Simulation summary

| Compound | Space group | Case | Theory | Remark | Result |
|---|---|---|---|---|---|
| flat-held layered hexagonal ZnO containing Se substituents on 4.17% of anion sites | - | Zn48O46Se2 supercell, zero stress | DFT-PBEsol | not checked against measurements | energy relative to the wurtzite phase 153.0 meV per formula unit |
| gaseous GaMe2(NiPr2) | - | name: (diisopropylamido)dimethylgallium | binary-encounter-Bethe (BEB) theory on G0W0 levels//ωB97X-D3(BJ) | not checked against measurements | electron energy at which the ionization cross section peaks 73 eV |
| single Ni adatom on Ni(111) under 3% biaxial tensile strain | - | - | transition-state theory on RPBE | not checked against measurements; only a scale, as the barrier is under 3 kT | per-path rate constant for hopping in the lowest-barrier direction at 100 °C 1.2e+11 s⁻¹; per-path rate constant for hopping in the lowest-barrier direction at 250 °C 2.9e+11 s⁻¹; per-path rate constant for hopping in the lowest-barrier direction at 400 °C 4.6e+11 s⁻¹ |
| Ge–Ge oxidation by H2O2(aq) in the GeH2(GeH3)-GeH3 cluster model of Ge | - | single-step oxidation, etchant concentration 1 mol L⁻¹, no added explicit H2O | r²SCAN-D4/SMD//B3LYP-D4 | this method missed its lab check | G(reactant complex) − G(separated reactants) at 25 °C 22.3 kJ/mol; Gibbs free energy of the product complex relative to the separated reactants at 25 °C -328.1 kJ/mol |
| N_Si + H near the Si3N4/Si(001) interface | - | at a depth of 4.3 Å in the Si from interface 1 | DFT-r2SCAN | one site in one model; one charge is only metastable; the passivant doesn't stay bonded at the defect; the same calculation in HSE06 missed its lab check | thermodynamic transition level ε(+2/0) relative to the Si valence band maximum -0.02 eV; thermodynamic transition level ε(+1/0) relative to the Si valence band maximum -0.23 eV |
| rock salt PbSe | Fm-3m | lead-site manganese (Mn_Pb), best-case growth conditions for incorporation, μ_Mn = -0.66 eV and μ_Pb = 0 eV with the elemental standard states as zero | r²SCAN+rVV10 with HSE06 band edges | not checked against measurements | formation energy at the VBM for charge state 0 0.49 eV; formation energy with the Fermi level at midgap 0.49 eV |
| CH3CH2O on N(CH3)2-precovered Mo(110) (4.5 N(CH3)2/nm²) | - | in-plane cell area 1.12 nm² | r²SCAN+rVV10//rev-vdW-DF2 | the same calculation in rev-vdW-DF2 missed its lab check on clean surfaces; the layer rearranges into a higher form than its reference, and a lower one may exist | formation energy w.r.t. CH4(g) + H2O(g) + H2(g) 0.47 eV; coverage-induced change in adsorption energy from the clean surface (positive if weaker) 0.61 eV |
| bare Ti(0001) | - | ordered monolayer of the thiol C6H6S (R-SH → RS* + ½ H2, R = phenyl), 3.85 molecules per nm², 2 per cell | r²SCAN+rVV10 on rev-vdW-DF2 geometries | not checked against measurements; r2SCAN+rVV10's magnetism here may be an artefact; a ring has leant over, and binds through its carbons; a packing with broken molecules is lower, so the layer may not last; without spin, though the layer may be magnetic | ΔE_rxn per molecule (vs uncoated surface + gas, negative if favourable) -4.64 eV |
| B2H6 on the 2×1 reconstructed Si(100) surface terminated by one F per dimer atom | - | coverage 0.85 × 10¹⁴ cm⁻², molecular state | r²SCAN+rVV10 | - | net charge of the adsorbed species by Bader partitioning 0.03 e; adsorbate-induced shift of the vacuum level -0.22 eV |
| amorphous In-Ga-Zn oxide (In:Ga:Zn = 1:4:1) | - | In atom (bonded to 6 O; 3.58 Å from the defect) at interstitial H (charge -1; as H on metal; nearest metals Ga at 1.8 Å, In at 1.9 Å, Ga at 2.8 Å, Ga at 3.0 Å and Zn at 3.2 Å) | LAK on r²SCAN geometries | such values missed their lab check, which had only other elements; a learned potential made the glass; usually not the lowest form at this charge | C_Q (e²qQ/h) of ¹¹⁵In 177 MHz |
| β-Ga2O3 | - | defect pair of gallium-site tin and gallium-site zinc (Sn_Ga–Zn_Ga), lowest formation energy configuration for each q | HSEsol | not checked against measurements | relaxation volume of the defect with charge +1, electron chemical potential at the VBM 9.2 Å³; relaxation volume for q = +1, EF at the CBM 16.3 Å³ |
| a single In adatom on Rh(110) | - | - | RPBE | the same calculation in r2SCAN+rVV10 missed its lab check on metal adatoms | adsorption energy relative to the free atom (negative = bound) -3.370 eV |
| metal-insulator-metal stack of amorphous HfO2 and amorphous SiO2 with TiN(001) electrodes (oxygen excess of 1.7 nm⁻²) | - | O atom (bonded to 3 Hf at 2.07 to 2.45 Å and 1 Ti at 2.10 Å; 3.3 Å from the defect's centre; 2.0 Å into the amorphous HfO2 from the electrode's outer plane) at interstitial H (4.0 Å into the amorphous HfO2 from the electrode's outer plane) in a stack | PBEsol ΔSCF on r²SCAN geometries | atoms' shifts narrowly missed their lab check; one small model of the interface; the stack has a lower, rebuilt form; includes a wider rearrangement of the stack | O 1s BE shift vs. the same atom without the defect -0.32 eV; O 1s initial-state shift referenced to the same atom without the defect -0.28 eV; O 1s chemical shift due to final-state effects, relative to the same atom in the defect-free system -0.04 eV |
| zinc-blende GaAs | F-43m | Ag on Ga's site, charge -2, atom: Ga with 4 As at 2.40 to 2.47 Å, 4.0 Å from the defect | HSE06 ΔSCF on r²SCAN geometries | such values missed their lab check, which had only other elements; one k-point can split like atoms by about 0.3 eV | ΔBE(Ga 2p) vs. defect-free bulk -0.57 eV |
| monoclinic ZrO2 | - | oxygen-site nitrogen (N_O), 3-coordinate O site, mean O–Zr bond length 2.09 Å, spin-only moments 1 μB (charge +4) and 0 μB (charge +3), charge +4 in a higher-lying local minimum | DFT-HSE06 | it has rearranged away from the named sites; one charge is never the lowest (negative U); the spin is unsure | (+3/+4) defect level above the top of the valence band 1.47 eV; (+3/+4) defect level below the bottom of the conduction band 3.82 eV |
| Al2O3 on In-terminated InP(001) | - | O atom (bonded to 1 P at 1.70 Å and 2 Al at 1.93 to 1.94 Å; bonded to the added P; 0.9 Å into the amorphous Al2O3 from the interface) at P on In's site (charge 0; 0.4 Å into the InP from the interface) in a stack | PBEsol ΔSCF on HSE06 geometries | atoms' shifts narrowly missed their lab check; one small model of the interface; this charge may be bound only by the small cell | O 1s BE shift vs. the same atom without the defect 1.27 eV; O 1s initial-state shift referenced to the same atom without the defect 1.37 eV; O 1s chemical shift due to final-state effects, relative to the same atom in the defect-free system -0.10 eV |
| cleavage of oxygen from surface-bound MoOI, with MoI and O both staying adsorbed, on Mo5Si3(110) terminated by silicon | - | - | r²SCAN+rVV10//rev-vdW-DF2 | this method puts whole depositions too far uphill | reaction energy at infinite separation of the adsorbed species -0.18 eV |
| (0001) surface of β-Si3N4 terminated by NH2 (6.0 nm⁻²) and NH (6.0 nm⁻²) | - | etch step (*N)GeF3 + HF(g) → *NH + GeF4(g) (HF breaking the last Ge-N back bond; once the site has reacted with 2 HF; Ge in place of the reacting Si atom; the site also has a dative bond to *NH; the site also has a dative bond to *NH2), simulation cell of 1.50 nm² | RPBE//r²SCAN+rVV10 | not checked against measurements; other bonds change too; the by-product is still bonded; the reference surface relaxed to a lower form | reaction energy from separated reactants to adsorbed products -0.75 eV; desorption energy of the gas-phase product 0.46 eV |
| bilayer of GaSe-type Ga2SeTe (Se-Ga-Ga-Te from the bottom) on ZrSe2 sliding from AbC AccA to AbC BaaB stacking | - | anion positions in capital letters, lowest plane first, strained to remove the lattice mismatch | rev-vdW-DF2 | not checked against measurements; rough, as the gap is nearly or fully closed | Δ(V_vac,top − V_vac,bottom) -40.9 mV; 2D ferroelectric polarization (half the magnitude of the out-of-plane dipole change per area on switching) 0.181 pC/m |
| amorphous In-Ga-Zn oxide (In:Ga:Zn = 3:1:1) | - | O atom (of a hydroxyl; neighbours Zn at 1.96 Å (which has 4 O), Zn at 2.06 Å (4 O), In at 2.22 Å (6 O); H at 0.984 Å; 0.98 Å from the defect) at interstitial H (charge +1; as a hydroxyl; nearest metals Zn at 2.4 Å, Zn at 2.4 Å, In at 2.7 Å, In at 2.9 Å and Ga at 3.0 Å), 1 eV broadening, energy scale calibrated to ZnO's measured peak | LAK with a full core hole on r²SCAN geometries | not checked against measurements; a learned potential made the glass | peak absorption cross section at the oxygen K edge (1st peak out of 3) 1.06 Mb; O K-edge XAS intensity at the top of peak 2 of 3 (as a cross section) 1.54 Mb; photoabsorption cross-section σ at the 3rd of 3 O K-edge peaks 0.46 Mb |
| amorphous InGaZnO4 of low density (5.53 g/cm³) | - | In atom (bonded to 5 O; 3.23 Å from the defect) at two interstitial H from a split H2 (charge 0; as one H on metal and a hydroxyl; the metals nearest to either H are Zn at 1.7 Å, Zn at 1.7 Å, Zn at 2.3 Å, Ga at 2.4 Å and Ga at 2.6 Å) | LAK on r²SCAN geometries | such values missed their lab check, which had only other elements; a learned potential made the glass | C_Q (e²qQ/h) of ¹¹⁵In -181 MHz |
| HfF3-NH2 + HCl reaction in water (Hf–N cleavage, cluster model of an oxidized Hf nitride surface) | - | pathway with the new ligand coordinating to the metal first, 3 additional explicit waters, preformed etchant complex at 1 mol/L | DLPNO-CCSD(T)/CBS//B3LYP-D4 plus ωB97M-V/SMD solvation | this method missed its lab check; the change with temperature is unreliable; the metal has fewer neighbors than in many solids, so may react far more easily than its film; the metal may hold too few waters; ωB97M-V's barriers on metals are below measured ones | log10 of the Eyring rate constant per bond (s⁻¹) at 80 °C and 1 M preassociated etchant 6.1 |
| amorphous phase of WO3 | - | reaction W-O + H2 → W-H + H-O of one molecule with one W-O bond, one typical bond, r = 1.83 Å, θ(W–O–W) = 112°, nearest neighbors of attacked W: 6 O, of leaving O: 2 W | r²SCAN on r²SCAN+rVV10 geometries | the same calculation in r2SCAN+rVV10 missed its lab check on reaction energies; a learned potential made the glass; its cells are open ones, with large voids; the search is unsure in glasses with a metal; reducing the cations instead may be far more favourable; the attacked bond doesn't fully break | E(product) − E(empty glass) − E(free molecule) 0.89 eV |
| Ge4SeS3 | P-1 | interstitial palladium (Pd_i), chemically ordered alloy | r²SCAN+rVV10 | - | Q_Bader(Pd), q = +2 -0.02 e; Q_Bader(Pd), q = +1 -0.05 e; Q_Bader(Pd), q = 0 -0.13 e |
| initially bare rutile SnO2(110), after replacing 3.1 O per nm² by 2 F each | - | reaction O(surface) + F2(g) → 2 F(surface) + 1/2 O2(g), 1.29 nm² cell | RPBE//r²SCAN+rVV10 | not checked against measurements; sensitive to the slab's thickness | mean reaction energy between zero coverage and this coverage -4.38 eV |
| gaseous Ni((CH3)3CNH)(acac) | - | acac: acetylacetonate | PW6B95-D3(BJ)//ωB97X-D3(BJ) | the singlet is spin-contaminated, so the true gap may be twice this | spin-state splitting (singlet minus triplet) 26.2 kJ/mol |
| AlN | - | defect pair of aluminum-site silicon and aluminum-site yttrium (Si_Al–Y_Al), lowest formation energy configuration for each q | DFT-HSE06 | not checked against measurements | P_min (q = 0), lowest principal value of the elastic dipole tensor Pij (P > 0 for expansion) 12.4 eV; median of the three elastic dipole tensor eigenvalues for the defect with charge 0 (positive when the crystal tends to expand) 12.7 eV; P1 in the 0 charge state (elastic dipole principal values ordered P1 ≥ P2 ≥ P3, positive for dilatation of the crystal) 17.3 eV |
| gaseous Cr(PF3)2 | - | name: bis(trifluorophosphine)chromium | binary-encounter-Bethe (BEB) theory on G0W0 levels//ωB97X-D3(BJ) | not checked against measurements | total electron impact ionisation cross-section at 8 eV 0.244 Å²; total electron impact ionisation cross-section at 10 eV 0.811 Å²; total electron impact ionisation cross-section at 12 eV 1.42 Å²; total electron impact ionisation cross-section at 15 eV 2.41 Å²; total electron impact ionisation cross-section at 20 eV 4.90 Å²; total electron impact ionisation cross-section at 30 eV 9.78 Å² |
| reaction Ti(CH3)Cp2* → Ti(CH3)(Cp)* + (Cp)* on Si/Ti-terminated Ti5Si3(0001) | - | - | harmonic transition-state theory on r²SCAN+rVV10//rev-vdW-DF2 | the same calculation in rev-vdW-DF2 missed its lab check on barriers; run without spin, with rev-vdW-DF2's change with spin added; the program warned about an electronic state; an adsorbate's ring lies on the surface, and has nearly left its metal; an earlier saddle may be higher | log10 k_fwd (s⁻¹) at 200 °C 4.4; log10 k_fwd (s⁻¹) at 300 °C 5.8; log10 k_fwd (s⁻¹) at 400 °C 6.9 |
| alpha-quartz SiO2 | - | silicon-site rhenium (Re_Si), charge +1, spin 1, about C2 symmetry, nucleus: O with 2 Si at 1.60 to 1.62 Å, 4.14 Å from the atom with the most spin, mean of 2 alike | DD-PBE0 on HSE06 geometries | - | ¹⁷O isotropic hyperfine coupling constant -0.61 MHz; anisotropic ¹⁷O hyperfine coupling constant b (A∥ = a + 2b) -0.25 MHz; ¹⁷O NQCC -5.31 MHz; net spin within the atom's Voronoi cell 0.001 electrons |
| HfZrO4 | Cmmm | zirconium-site rhenium (Re_Zr) | DFT-r2SCAN | the spin is unsure | unpaired electron count at charge -3 0.0; μ_Re in the PAW sphere at defect charge state q = +2 0.83 μ_B; μ_Re in the PAW sphere at defect charge state q = +1 1.65 μ_B; μ_Re in the PAW sphere at defect charge state q = 0 2.48 μ_B; μ_Re in the PAW sphere at defect charge state q = -1 1.75 μ_B; μ_Re in the PAW sphere at defect charge state q = -2 0.98 μ_B |
| reaction Ru(cymene)(chd)* → Ru(cyclo[C(C(CH3)2)CHCHC(CH3)CHCH])(chd)* + H* on Ru(0001) precovered with 5.0 O per nm² | - | 1.59 nm² cell, chd: 1,3-cyclohexadiene, cymene: p-cymene | optB88-vdW//rev-vdW-DF2 | the same calculation in rev-vdW-DF2 missed its lab check on clean surfaces' barriers | activation barrier relative to the adsorbed reactant 0.81 eV; difference in gas-referenced transition-state energy between the covered and clean surfaces (covered − clean) 0.54 eV |